Calculated properties

Within Meep, on r²SCAN, B6Hf5 (Cmmm) is found to have a WGP extinction ratio at 365 nm of 29.6 dB and a TM transmittance of the wire-grid polarizer at 365 nm of 65 %. Within DFT-HSE06, orthorhombic ZnSiN2 (Pna21) is found to have a calculated band-gap energy of 4.8 eV. Within r²SCAN+rVV10, Ca4N4Ti (P-1) is found to have a calculated band-gap energy of 1.9 eV. Within DFT-HSE06, SSb2Sn2Te4 (P-3m1) is found to have a calculated Eg (direct) of 0.57 eV, a mass per unit volume of 5.98 g cm⁻³ and an E_compound − E_competing phases of 31 meV/atom.